Computed values

We ran DFT (r2SCAN) on CaTm2S4 (space group Pnma, orthorhombic) and found that its heat of formation is -2.44 eV per atom.
When MoFeRhPt (space group I-4m2, tetragonal) is calculated with DFT (r2SCAN), the heat of formation is -0.25 eV per atom.
We ran r²SCAN+U+rVV10 on CsCo2PuCl8 (space group R32) and found that its heat of formation is -1.65 eV per atom.
When SrLaAuTe3 (space group Pnma) is calculated with r²SCAN+rVV10, the heat of formation is -1.46 eV per atom.
When NiInZrSe3 (space group Cmcm, orthorhombic) is calculated with DFT (r2SCAN), the heat of formation is -0.93 eV per atom.
We ran DFT (r2SCAN) on Lu2FeGa8 (space group P4/mmm) and found that its heat of formation is -0.41 eV per atom.
When SrCe3Ti4O12 (space group Pm, monoclinic) is calculated with r²SCAN+U, the heat of formation is -3.53 eV per atom.
When ZnPt(CN)6 (space group Fm-3m, cubic) is calculated with DFT (r2SCAN), the heat of formation is 0.29 eV per atom.